DFT results

HSE predicts that Ti8C3P2N3 [P-3m1] has a DOS near E_F (about ±0.4 eV) of 0.240 states/eV per atom. GGA-PBEsol predicts that a neutral magnesium vacancy in CaMg₂Zn₉ [C2/m] (36-atom cell) has a DOS near E_F (about ±0.4 eV) of 0.285 states/eV per atom. r²SCAN predicts that a lead substitutional on gallium in HfZn₃Ga₃ [R-3m] (1 in 12) has a DOS near E_F (about ±0.4 eV) of 0.239 states/eV per atom. r²SCAN gives In substituting for Pd (next to 2 Ga, 8 Pd and 2 Zr) in ZrPd6Ga [P4/mmm] (1 in 24) a DOS near E_F (about ±0.4 eV) of 0.189 states/eV per atom. r²SCAN predicts that Co₅Al₂Ga₄ [Imm2] has a DOS near E_F (about ±0.4 eV) of 0.440 states/eV per atom and an energy of mixing ΔE_mix (reference states: Co₅Ga₆ and Co₅Al₆, both in space group Immm) of -8.683 meV/atom. GGA-PBEsol predicts that Se substituting for S (site 2 of 3) in Cu3SbS4 [Pmn21] (1 in 16) has a DOS near E_F (about ±0.4 eV) of 0.352 states/eV per atom. LDA gives Pu₂BiSb [P4/mmm] a DOS near E_F (about ±0.4 eV) of 3.799 states/eV per atom, a spin polarisation in the vicinity of the Fermi level of 93.96 %, a maximum local spin moment of 4.835 μ_B and an energy of mixing ΔE_mix (reference states: PuBi and PuSb, both in space group Fm-3m) of 6.654 meV/atom. HSEsol predicts that TaNbCu₂Al₂ [Amm2] has a DOS near E_F (about ±0.4 eV) of 0.466 states/eV per atom. r2SCAN+SOC gives a germanium substitutional on silicon (next to 6 Ni, 1 Ru and 6 Si) in RuNi₃Si₄ [R3] (1 in 16) a DOS near E_F (about ±0.4 eV) of 0.292 states/eV per atom. HISS predicts that Sc₄Pt₂AgCu [R-3m] has a DOS near E_F (about ±0.4 eV) of 0.466 states/eV per atom. r²SCAN predicts that a neutral selenium vacancy (next to 3 Cd and 3 Mg) in MgCd₂Sn₂Se₅ [Cm] (30-atom cell) has a DOS near E_F (about ±0.4 eV) of 0.039 states/eV per atom. r²SCAN gives Ti₄AuGa₃ [P4/mmm] a DOS near E_F (about ±0.4 eV) of 0.725 states/eV per atom.